DFT results

| Formula | System | Theory | Remark | ¹⁷O C_Q [MHz] |
|---|---|---|---|---|
| low-density a-InGaZnO4 (ρ = 5.53 g/cm³) | O atom (bonded to 1 In, 2 Ga and 1 Zn; 3.70 Å from the defect) at interstitial H (charge +1; as a hydroxyl; nearest metals In at 2.6 Å, In at 2.6 Å, In at 2.7 Å, Ga at 2.8 Å and Ga at 2.8 Å) | HSE06 on r²SCAN geometries | such values missed their lab check; a learned potential made the glass; includes a lasting rearrangement of the glass | -2.65 |